{"formula": "NiV2Se6", "sg": "C2/m", "xc": "rVV10", "ΔH_f [eV per atom]": -0.47}